DFT results

A Zn atom (neighbours O at 1.87, 1.90 and 1.92 Å; nearest metal Ga at 3.15 Å; 2.96 Å from the defect) at an O vacancy (charge +2; the missing O was bonded to 1 In and 2 Zn; nearest metals Zn at 2.2 Å, In at 2.4 Å, Zn at 3.0 Å, Ga at 3.1 Å and Ga at 3.2 Å) in low-density a-InGaZnO4 model with ρ = 5.24 g·cm⁻³ was studied in r2SCAN ΔSCF (remark: not checked against measurements; a learned potential made the glass; without the cell's charged background, about 0.2 eV higher per unit of positive charge), where its Zn 2p BE shift vs. mean Zn BE of the defect-free film equals 1.24 eV.

Within LAK ΔSCF on r2SCAN geometries, a Zn atom (neighbours O at 1.93, 2.00, 2.00, 2.10 and 2.28 Å; nearest metal In at 3.02 Å) in amorphous 2:1:1 indium-gallium-zinc oxide (quenched structure 3, no defects) (remark: not checked against measurements; a learned potential made the glass) is found to have a Zn 2p BE shift vs. mean Zn BE of the defect-free film of -0.23 eV.

Within HSE06 ΔSCF on r2SCAN geometries, a Zn atom (neighbours O at 1.87, 1.97, 1.99 and 2.00 Å; nearest metal Zn at 3.08 Å; 2.41 Å from the defect) at interstitial H (charge +1; as a hydroxyl; nearest metals Zn at 2.4 Å, In at 2.4 Å, Zn at 2.5 Å, Zn at 2.7 Å and Zn at 2.7 Å) in amorphous In-Ga-Zn oxide (In:Ga:Zn = 1:3:2) (remark: not checked against measurements; a learned potential made the glass; without the cell's charged background, about 0.2 eV higher per unit of positive charge) is found to have a Zn 2p BE shift vs. mean Zn BE of the defect-free film of -0.04 eV.

Within LAK ΔSCF on r2SCAN geometries, the nearest metal to an H on metal at an O vacancy holding one H (charge +1) in amorphous In-Zn oxide (In:Zn = 1:3) (remark: not checked against measurements; a learned potential made the glass; without the cell's charged background, about 0.2 eV higher per unit of positive charge; some sites aren't minima in HSE06; some sites include a lasting rearrangement of the glass) is found to have a Zn 2p ⟨ΔEb⟩ over 12 Zn sites (zero at the mean Zn binding energy of the film without defects) of 0.35 eV, a minimum Zn 2p core-level shift (CLS) across 12 Zn sites, referenced to the mean Zn binding energy in the defect-free film of 0.02 eV and a Zn 2p BE shift vs. the defect-free film's Zn mean (highest of 12 sites occupied by Zn) of 1.06 eV.

Within LAK ΔSCF on r2SCAN geometries, a Zn atom (with a share of the trapped electrons; neighbours O at 1.96 and 2.01 Å; nearest metal Zn at 2.53 Å; 1.6 Å from the defect) at an O vacancy (charge 0; the missing O was bonded to 4 Zn; nearest metals Zn at 1.5 Å, Zn at 1.6 Å, Zn at 2.3 Å, Zn at 2.4 Å and Zn at 3.6 Å) in amorphous Ga-Zn oxide (Ga:Zn = 1:5) (remark: not checked against measurements; a learned potential made the glass) is found to have a Zn 2p BE shift vs. mean Zn BE of the defect-free film of 0.64 eV.

Within PBEsol ΔSCF on r2SCAN geometries, an Y-for-Zn substitution in wurtzite zinc(II) oxide (space group P6_3mc, hexagonal) (charge +1, atom: Zn with 4 O at 1.94 to 2.01 Å, 3.2 Å from the defect) (remark: such values missed their lab check, which had only other elements) is found to have a binding-energy shift of the Zn 2p photoemission peak from its position in the defect-free material of 0.50 eV.

A Zn atom (neighbours O at 1.87, 1.87 and 2.07 Å; H at 1.81 Å; nearest metal In at 2.93 Å; 1.81 Å from the defect) at an O vacancy holding one H (charge +1; as H on metal; the missing O was bonded to 3 In and 1 Zn; nearest metals Zn at 1.9 Å, In at 2.2 Å, In at 2.3 Å, In at 2.7 Å and Zn at 3.6 Å) in amorphous 1:1:2 indium-gallium-zinc oxide was studied in LAK ΔSCF on r2SCAN geometries (remark: not checked against measurements; a learned potential made the glass; includes a lasting rearrangement of the glass; without the cell's charged background, about 0.2 eV higher per unit of positive charge), where its Zn 2p BE shift vs. mean Zn BE of the defect-free film equals 0.52 eV.

A Zn atom (neighbours O at 1.96, 1.96 and 1.98 Å; H at 1.65 Å; nearest metal Ga at 3.03 Å; 1.65 Å from the defect) at an O vacancy holding one H (charge -1; as H on metal; the missing O was bonded to 1 In, 1 Ga and 1 Zn; nearest metals Ga at 1.4 Å, In at 1.8 Å, Zn at 2.2 Å, In at 3.2 Å and Zn at 3.3 Å) in amorphous 4:2:3 indium-gallium-zinc oxide was studied in r2SCAN ΔSCF (remark: not checked against measurements; a learned potential made the glass; it may ionize in a larger cell; metals trap two of the electrons, and in HSE06 such forms are almost never as stable as charge +1; without the cell's charged background, about 0.2 eV higher per unit of positive charge), where its Zn 2p BE shift vs. mean Zn BE of the defect-free film equals -0.19 eV.

Within r2SCAN ΔSCF, a Zn atom (neighbours O at 1.87, 1.96, 2.05 and 2.17 Å; nearest metal Zn at 2.96 Å) in amorphous In-Zn oxide (In:Zn = 1:1) (defect-free, quenched sample 4) (remark: not checked against measurements; a learned potential made the glass) is found to have a Zn 2p BE shift vs. mean Zn BE of the defect-free film of -0.13 eV.

A Zn atom (neighbours O at 1.97, 2.04, 2.05, 2.13 and 2.36 Å; nearest metal Zn at 2.69 Å) in amorphous 1:1:4 indium-gallium-zinc oxide (quenched structure 4, no defects) was studied in LAK ΔSCF on r2SCAN geometries (remark: not checked against measurements; a learned potential made the glass), where its Zn 2p BE shift vs. mean Zn BE of the defect-free film equals 0.47 eV.

A pair made of substitutional Zn and substitutional Ge in diamond cubic silicon (charge -2, atom: Zn with 3 Si at 2.33 to 2.34 Å and 1 Ge at 2.39 Å, part of the defect) was studied in HSE06 ΔSCF on r2SCAN geometries (remark: such values missed their lab check, which had only other elements; one k-point can split like atoms by about 0.3 eV), where its Zn 2p BE shift referenced to the zinc-on-silicon defect with charge -2 equals 0.00 eV.

Within r2SCAN ΔSCF, a Zn atom (neighbours O at 1.94, 2.03 and 2.03 Å; H at 1.65 Å; nearest metal In at 3.06 Å; 1.65 Å from the defect) at interstitial H (charge -1; as H on metal; nearest metals Zn at 1.7 Å, Zn at 1.7 Å, In at 3.0 Å, In at 3.2 Å and Ga at 3.3 Å) in amorphous 3:1:2 indium-gallium-zinc oxide (remark: not checked against measurements; a learned potential made the glass; the structure isn't a minimum in HSE06; usually not the lowest form at this charge; includes a lasting rearrangement of the glass; without the cell's charged background, about 0.2 eV higher per unit of positive charge) is found to have a Zn 2p BE shift vs. mean Zn BE of the defect-free film of 0.03 eV.